First-principles data

Formula	Symmetry	Case	Theory	Remark	Result
triclinic IrMo3Te5	No. 2	-	r2SCAN+rVV10	the magnetic order is undecided	magnetization M 0.0 μB per atom
Ti8Ta6N11	R-3m	-	r2SCAN meta-GGA	-	ρ 9.91 g/cm^3; cohesive energy 7.10 eV atom⁻¹; DOS at the Fermi level 0.40 per eV per atom
CrRuAl3	P4mm	-	r2SCAN meta-GGA	-	largest atomic magnetic moment 3.26 Bohr magnetons; magnetisation μ_0M 0.00 T; absolute spin polarisation at the Fermi level 0.00 %; min(E_non-FM) − E_FM -143 meV per magnetic atom
orthorhombic FeAlRh2O6	No. 51	-	r2SCAN+U	-	volume per atom 10 Å3/atom
orthorhombic Nb2Cr4C3	No. 62	treated as non-magnetic	r2SCAN meta-GGA	-	calculated energy gap 0.0 eV
MgZn3O4	Pm-3m	-	AFQMC on the volume (with the RPA's size correction)	-	volume from auxiliary-field quantum Monte Carlo 9.70 Å3/atom; AFQMC volume correction 0.8 %; auxiliary-field QMC bulk modulus B 144 GPa
MgAl4V3B4O16	P21/m	-	r2SCAN+U	-	largest atomic magnetic moment 2.25 Bohr magnetons; magnetisation μ_0M 0.00 T; min(E_non-FM) − E_FM -14 meV per magnetic atom
orthorhombic Ba2TiSiP4	No. 36	-	r2SCAN meta-GGA	-	magnetization M 0.0 μB per atom
orthorhombic CoAlB3O7(OH)	No. 42	-	HSE06 hybrid DFT	-	calculated energy gap 3.6 eV
(110)-oriented tetragonal Ag2HgGeTe4 surface	No. 82	-	r2SCAN+D4	-	surface energy 0.4 J m⁻²
rhombohedral Ba3Sm2O6	No. 167	-	r2SCANh	4f levels left out	calculated direct band gap 4.58 eV; calculated E_gap with SO coupling 4.52 eV
monoclinic RhHfO2(BO3)	No. 7	-	r2SCAN meta-GGA	-	volume per atom 10 Å3/atom